K4AgCl5 (space group I4), (100) slab, 4.8-Å-thick slab by PET-MAD-S 1.6 (machine-learned potential) → surface energy 0.21 J/m²
CsRbAuP (space group Ama2), (010) slab, 19.0-Å-thick slab by GGA-PBEsol → surface energy 0.46 J/m²
SnTe (space group P63/mmc), (11-20) slab, 10.8-Å-thick slab by mBEEF (remark: doubtful: it includes the strain energy of another functional's geometry) → surface energy 0.27 J/m²
MoRu2Al (space group P4/mmm), (110) slab, 6.3-Å-thick slab by r2SCAN+SOC (remark: doubtful: it includes the strain energy of another functional's geometry) → surface energy 2.65 J/m²
CoCu3Al4 (space group P4/mmm), (110) slab, 10.3-Å-thick slab by WC (remark: doubtful: it includes the strain energy of another functional's geometry) → surface energy 1.51 J/m²
GaBiO4 (space group Cmmm), (100) slab, 9.9-Å-thick slab by SCAN (remark: doubtful: it includes the strain energy of another functional's geometry) → surface energy 1.57 J/m²
CoAu3Cu2Sn6 (space group C2/m), (100) slab, 19.4-Å-thick slab by PET-OMat-S (machine-learned potential) → surface energy 0.74 J/m²
HfPtPdCu (space group I-4m2), (100) slab, 7.9-Å-thick slab by GGA-PBEsol → surface energy 2.35 J/m²
Y2SbTe (space group P4/mmm), (110) slab, 9.2-Å-thick slab by PET-OMAD-S (machine-learned potential) → surface energy 0.53 J/m²
Sr6Pt2Au (space group P-31m), (10-11) slab, 9.5-Å-thick slab by PET-MAD-S 1.6 (machine-learned potential) → surface energy 0.54 J/m²
VMo (space group P4/nmm), (110) slab, 10.8-Å-thick slab by LDA (remark: doubtful: it includes the strain energy of another functional's geometry) → surface energy 3.22 J/m²
Ca2Pd3Sb (space group P63/mmc), (10-10) slab, 4.8-Å-thick slab by HSE06 (remark: doubtful: it includes the strain energy of another functional's geometry) → surface energy 0.95 J/m²
Zr3Fe (space group Cmcm), (100) slab, 4.9-Å-thick slab by EAM (force field) → surface energy 1.99 J/m²
CoAsS (space group Pca21), (010) surface, 11.0 Å film by GGA-PBEsol → surface energy 1.51 J/m²
LiUO3 (space group R3c), (11-20) slab, 8.1-Å-thick slab by PBEsol+SOC (remark: doubtful) → surface energy 1.05 J/m²
Zr2NbCN2 (space group I4/mmm), (110) slab, 9.0-Å-thick slab by PET-OMAD-S (machine-learned potential) → surface energy 1.50 J/m²
RbK2OsO4 (space group I-4m2), (100) slab, 9.5-Å-thick slab by GGA-PBEsol → surface energy 0.50 J/m²
Nb4V2C3 (space group P31m), (10-10) surface, 9.1 Å film by r²SCAN → surface energy 3.16 J/m²
PbSnO3 (space group R-3), (11-20) slab, 5.5-Å-thick slab by GGA-PBEsol → surface energy 0.70 J/m²
Ga5PAs2Sb2 (space group Cm), (010) slab, 6.1-Å-thick slab by r²SCAN → surface energy 0.68 J/m²
CaAu2Al (space group Pnma), (100) slab, 7.5-Å-thick slab by PET-OMat-S (machine-learned potential) → surface energy 1.00 J/m²
Pd8Cu2In (space group C2/m), (100) surface, 6.6 Å film by r2SCAN+SOC (remark: doubtful: it includes the strain energy of another functional's geometry) → surface energy 1.76 J/m²
In4N3As (space group P3m1), (11-20) slab, 7.3-Å-thick slab by r²SCAN → surface energy 0.74 J/m²
Cd2HgO3 (space group R-3m), (11-20) slab, 3.4-Å-thick slab by r2SCAN+rVV10 → surface energy 0.78 J/m²